Formula; Space group; Case; Theory; Remark; Result
Mo; Im-3m; free-standing 0.18 nm thick (111) film, 2 atomic layers, 300 K, current along [10-1]; PBEsol on rescaled r²SCAN geometries; "not checked against measurements; gapped, so only thermal carriers conduct and the value is very unsure"; "width-normalised Sharvin conductance GSh/W 0.000 G₀/nm; ballistic Landauer conductance per cross-sectional area G/A 0.000 ×10¹⁵ S/m²; ratio of ballistic conductance per cross-sectional area to that of the bulk 0.000; σ/σ_bulk in the constant relaxation time approximation with τ = τ_bulk 0.000"
Os; P6₃/mmc, No. 194; free-standing (112̄0) slab, 0.41 nm thick,, 3 monolayers, 300 K, transport along [11̄00]; PBEsol + non-self-consistent spin-orbit coupling on rescaled r²SCAN geometries; "not checked against measurements; functionals differ widely on its moments"; "ballistic conductance per unit width for a Fermi level shift of -0.2 eV 3.08 G₀/nm; ballistic conductance per unit width for a Fermi level shift of -0.1 eV 3.46 G₀/nm; ballistic conductance per unit width for a Fermi level shift of +0.1 eV 4.59 G₀/nm; ballistic conductance per unit width for a Fermi level shift of +0.2 eV 4.94 G₀/nm"
TiSi₂; Fddd, No. 70; free-standing (001) slab, 0.64 nm thick,, a shortest and c longest, 3 atomic planes, 5.1 ordered Cl adatoms per nm² on the top side, I ∥ [11̄0] at 300 K; PBEsol on rescaled r²SCAN geometries; not checked against measurements; "ballistic conductance per unit width for a Fermi level shift of -0.2 eV 3.22 G₀/nm; ballistic conductance per unit width for a Fermi level shift of -0.1 eV 4.15 G₀/nm; ballistic conductance per unit width for a Fermi level shift of +0.1 eV 5.15 G₀/nm; ballistic conductance per unit width for a Fermi level shift of +0.2 eV 4.99 G₀/nm"
AlCo; Pm3̄m, No. 221; free-standing (110) slab, 1.2 nm thick,, 6 atomic layers thick, top surface covered by an ordered chlorine overlayer at 8.9 atoms nm⁻², T = 300 K, current ∥ [11̄0]; GGA-PBEsol; "not checked against measurements; the adsorbed atoms are so close that they probably repel and overlap"; "ballistic conductance per unit width for a Fermi level shift of -0.2 eV 6.43 G₀/nm; ballistic conductance per unit width for a Fermi level shift of -0.1 eV 5.38 G₀/nm; ballistic conductance per unit width for a Fermi level shift of +0.1 eV 4.97 G₀/nm; ballistic conductance per unit width for a Fermi level shift of +0.2 eV 5.27 G₀/nm"
AlRu; Pm3̄m, No. 221; free-standing (110) slab, 2.95 nm thick,, 14 atomic layers thick, top surface covered by an ordered oxygen overlayer at 7.9 atoms nm⁻², T = 300 K, current ∥ [11̄0]; r²SCAN; "not checked against measurements; magnetic here, unlike the bulk, perhaps spuriously; functionals differ widely on its moments"; "width-normalised Sharvin conductance GSh/W 31.6 G₀/nm; ballistic Landauer conductance per cross-sectional area G/A 0.828 ×10¹⁵ S/m²; ratio of ballistic conductance per cross-sectional area to that of the bulk 0.608; σ/σ_bulk in the constant relaxation time approximation with τ = τ_bulk 0.469; majority-spin fraction of the ballistic conductance 48 %; ballistic conductance relative to the clean film along the same crystal direction 0.897"
Co; P6₃/mmc, No. 194; free-standing (0001) slab, 1.39 nm thick,, 7 monolayers, 300 K, transport along [112̄0]; r²SCAN on rescaled PBEsol geometries; not checked against measurements; "ballistic conductance per unit width for a Fermi level shift of -0.2 eV 17.5 G₀/nm; ballistic conductance per unit width for a Fermi level shift of -0.1 eV 18.9 G₀/nm; ballistic conductance per unit width for a Fermi level shift of +0.1 eV 20.7 G₀/nm; ballistic conductance per unit width for a Fermi level shift of +0.2 eV 20.0 G₀/nm"
WSi₂; I4/mmm, No. 139; free-standing (001) slab, 1.17 nm thick,, 9 atomic layers thick, terminated on each side by Si 1.29 Å above the next W plane before relaxation, current in the [010] direction at 300 K; PBEsol + non-self-consistent spin-orbit coupling on rescaled r²SCAN geometries; not checked against measurements; "ballistic conductance per unit width for a Fermi level shift of -0.2 eV 6.79 G₀/nm; ballistic conductance per unit width for a Fermi level shift of -0.1 eV 5.31 G₀/nm; ballistic conductance per unit width for a Fermi level shift of +0.1 eV 7.52 G₀/nm; ballistic conductance per unit width for a Fermi level shift of +0.2 eV 7.47 G₀/nm"
Al₂Cu; I4/mcm, No. 140; free-standing (110) slab, 0.57 nm thick,, 5-layer slab, Al-terminated on both sides, outermost Al–Al interlayer spacing 1.35 Å before relaxation, transport along [11̄1̄] at 300 K; r²SCAN; not checked against measurements; "width-normalised Sharvin conductance GSh/W 7.73 G₀/nm; ballistic Landauer conductance per cross-sectional area G/A 1.06 ×10¹⁵ S/m²; ratio of ballistic conductance per cross-sectional area to that of the bulk 1.11; σ/σ_bulk in the constant relaxation time approximation with τ = τ_bulk 0.748"
Al3Sc; Pm-3m; free-standing 2.36 nm thick (111) film, 10 atomic layers, 300 K, current along [10-1]; PBEsol on rescaled r²SCAN geometries; not checked against measurements; "width-normalised Sharvin conductance GSh/W 12.1 G₀/nm; ballistic Landauer conductance per cross-sectional area G/A 0.400 ×10¹⁵ S/m²; ratio of ballistic conductance per cross-sectional area to that of the bulk 0.693; σ/σ_bulk in the constant relaxation time approximation with τ = τ_bulk 0.419"
Nb; Im3̄m, No. 229; free-standing (110) slab, 1.41 nm thick,, 6 monolayers, 300 K, transport along [001]; r²SCAN; not checked against measurements; "width-normalised Sharvin conductance GSh/W 29.5 G₀/nm; ballistic Landauer conductance per cross-sectional area G/A 1.62 ×10¹⁵ S/m²; ratio of ballistic conductance per cross-sectional area to that of the bulk 0.850; σ/σ_bulk in the constant relaxation time approximation with τ = τ_bulk 0.787"
Au; Fm-3m; free-standing 1.17 nm thick (110) film, 8 atomic layers, 300 K, current along [001]; RPBE on rescaled r²SCAN geometries; not checked against measurements; "width-normalised Sharvin conductance GSh/W 10.8 G₀/nm; ballistic Landauer conductance per cross-sectional area G/A 0.702 ×10¹⁵ S/m²; ratio of ballistic conductance per cross-sectional area to that of the bulk 0.837; σ/σ_bulk in the constant relaxation time approximation with τ = τ_bulk 0.704"
PtSi; Pnma, No. 62; free-standing (010) slab, 0.18 nm thick,, 1 atom thick, at 300 K, current in the [100] direction; PBEsol on rescaled r²SCAN geometries; "not checked against measurements; as cut, the layer is separate chains rather than a bonded sheet; partly reconstructed from the ideal cut; very sensitive to the Fermi level"; "width-normalised Sharvin conductance GSh/W 0.995 G₀/nm; ballistic Landauer conductance per cross-sectional area G/A 0.429 ×10¹⁵ S/m²; ratio of ballistic conductance per cross-sectional area to that of the bulk 0.952; σ/σ_bulk in the constant relaxation time approximation with τ = τ_bulk 0.371"